First-principles data

* LaRhSi (space group P2_13, cubic), after r2SCAN structural relaxation: r2SCAN + Boltzmann transport with a constant mean free path (remark: this method missed its lab check) low-field ordinary Hall constant at 295 K (positive if hole-like) 10.5 ×10⁻¹⁰ m³/C
* Cd–Re pair (neutral atoms, isolated), screened-to-unscreened ratio of the internuclear potential, for the lowest state found: scalar-relativistic r2SCAN (remark: not checked against measurements; lacks spin-orbit coupling, which matters here) screening function χ at an internuclear separation of 1.8 Å 0.000350, screening function χ at an internuclear separation of 2 Å 0.000168, screening function χ at an internuclear separation of 2.2 Å 6.95e-05, screening function χ at an internuclear separation of 2.4 Å 2.41e-05, screening function χ at an internuclear separation of 2.6 Å 2.8e-06, screening function χ at an internuclear separation of 2.8 Å -8.02e-06
* a free-standing (011) film of 4 cation layers cut from monoclinic (P21/c) Hf0.5Zr0.5O2, Hf and Zr in alternate planes, bare: r2SCAN+rVV10 (remark: not checked against measurements) specific surface energy (mean of both faces) 1.8 J/m², energy with respect to the bulk monoclinic (P21/c) phase 1065.2 meV per cation, abs. face-to-face vacuum-level offset 0.00 eV
* gaseous SiFBr, name: bromofluorosilylene: CCSD(T)//ωB97X-D3(BJ) (remark: not checked against measurements) vertical first electron affinity 0.67 eV, AEA 0.92 eV, first VDE of the corresponding monoanion 1.15 eV